* C₂H₉N₁₁O₈ [C2/c], under an applied pressure of 0.5 GPa: rVV10 (remark: without LO-TO splitting) highest optical phonon frequency at Γ 3487 cm⁻¹
* Y₂Pt₃PdAl₂ [P3m1], -1% axial strain in the [0001] direction: MACE-MPA-0 (machine-learned potential) total energy per atom referenced to zero strain 0.835 meV per atom, σ (uniaxial, tension positive) -1.401 GPa
* NaSbTe₂ [R3m]: DFT-HSE06 volume per atom 32.0 Å³/atom
* BaPbTa2S6 [P4/mmm]: DFT-PBEsol (remark: without LO-TO splitting) highest optical phonon frequency at Γ 446 cm⁻¹